Calculated properties

SG4 gives monoclinic AgCuSiSSe2 [P21, no. 4] a calculated lowest direct band-gap energy E_dir of 0.971 eV. HSE06 hybrid DFT gives monoclinic Tl3RbCs2I6 [C2/m, no. 12] a m_e* of 0.44 mₑ. HSE06 hybrid DFT gives tetragonal Pd2YP2 [P4/nmm, no. 129] (remark: doubtful: it includes the strain energy of another functional's geometry) a ΔE_f of -1.03 eV/atom. r2SCAN meta-GGA predicts that RaAg2SiS4 [I222] (on the lattice of RaAg2SiSe4) has a harmonic average of the effective mass of holes over crystal directions of 0.560 mₑ. rVV10 gives orthorhombic C8O4Te2 [Pnnm, no. 58] (ε_biax = +2% in the (001) plane) (remark: without LO-TO splitting) an ω_max(Γ) of 1734 cm-1. BEEF-vdW predicts that monoclinic Y2LaCaTe4 [P2/m, no. 10] (-0.8% uniaxial strain parallel to [001]) has a calculated band-gap energy of 0.00 eV. HSE06 hybrid DFT gives monoclinic ordered Zn4Al0.5Ga0.5 [C2/m, no. 12] (remark: doubtful: it relaxed to a cell whose proportions differ from the given one's by over 8%) an average DOS within approximately ±0.2 eV of the Fermi level of 0.243 states/eV per atom. r2SCAN meta-GGA gives Mn3Co2IrSi6 [C2/m] a bulk modulus of 256 GPa.